First-principles data

Within DFT (PBEsol), the (11-20) surface of wurtzite CuCl in P63mc (7.4 Å film) is found to have a mean distance to the nearest neighbour of 2.234 Å, a distance between the film's outermost nuclei of 5.528 Å and a shortest distance between two atoms of 2.224 Å.

A slab cut parallel to the (100) plane of ZrO2 (zirconia) (thickness of about 7 Å, with substitution of the outermost O by Se) was studied in DFT (PBE), where its mean distance to the nearest neighbour equals 2.178 Å, its height between the outermost atoms equals 8.219 Å and its distance from a replaced site to the nearest atom of the rest of the film equals 2.575 Å.

Within DFT (PBEsol), Sc2InN3(100) in P21/m (16.6 Å thick) is found to have a mean distance to the nearest neighbour of 2.174 Å, a distance between the film's outermost nuclei of 15.29 Å and a shortest distance between two atoms of 1.992 Å.

A two-dimensional structure of HfTaSe2Te2 in Pm (1-layer) was studied in PBE+D3(BJ), where its mean distance to the nearest neighbour equals 2.683 Å, its height between the outermost atoms equals 3.478 Å, its lattice constant a equals 3.662 Å and its lattice constant b equals 6.356 Å.

Within PBE+D3(BJ), a two-dimensional structure of SbGaSe2Te in R3m (layer count 2) is found to have a mean distance to the nearest neighbour of 2.759 Å, a height between the outermost atoms of 16.08 Å and a mean spacing of the layers of 9.462 Å.

Within DFT (PBE), the (110) surface of MgPb4SnS6 in P2/m (7.2 Å film) is found to have a mean distance to the nearest neighbour of 2.602 Å, a distance between the film's outermost nuclei of 5.661 Å and a shortest distance between two atoms of 2.473 Å.

Within DFT (PBE), the (001) facet of PdTe2 (palladium ditelluride) in Pa-3 (16.7 Å thick) is found to have a mean distance to the nearest neighbour of 2.741 Å, a distance between the film's outermost nuclei of 15.27 Å and a shortest distance between two atoms of 2.727 Å.

HfSnO4(010) in Pnc2 (7.3 Å thick) was studied in DFT (r2SCAN), where its mean distance to the nearest neighbour equals 1.993 Å, its distance between the film's outermost nuclei equals 7.027 Å and its shortest distance between two atoms equals 1.922 Å.